Within r²SCAN+U+rVV10, FeC₄O₄·2H₂O (No. 148) is found to have an in-plane (ab) electron effective mass of 6.6 mₑ and an effective electron mass in the c direction of 4.7 mₑ.
Within r²SCAN+rVV10, C₂₄H₃₇AuCl₄O₁₀ (No. 2) is found to have a m_e* (5° from [100]) of 0.41 mₑ and a m_e* at 7° from the (010) plane normal of 1.4 mₑ.
the barium beryllium hafnium oxide Ba₂Be₂HfO₆ (No. 166) was studied in DFT (r2SCAN), where its in-plane (ab) electron effective mass equals 1.8 mₑ and its effective electron mass in the c direction equals 1.0 mₑ.
C₁₄H₁₀N₆O₄Zn (No. 9) was studied in r²SCAN+rVV10, where its electron effective mass along b equals 7.9 mₑ and its m_e* (4° from [100]) equals 12 mₑ.